Simulation summary

crystal & symmetry & case & functional & remark & density of states within about 0.4 eV of the Fermi level [states/eV per atom] \\
\hline
Ti₃NbO₈ & P2/m, no. 10 & +2% biaxial strain in the (010) plane & PBEsol & doubtful & 0.299 \\
Hf5NbN6 & C2/m & - & PBEsol & - & 0.294 \\
Zr₂HfCN₂ & C2/m, no. 12 & - & PBEsol & - & 0.272 \\
Mo₇WN₈ & P-6m2, no. 187 & - & r2SCAN & - & 0.371 \\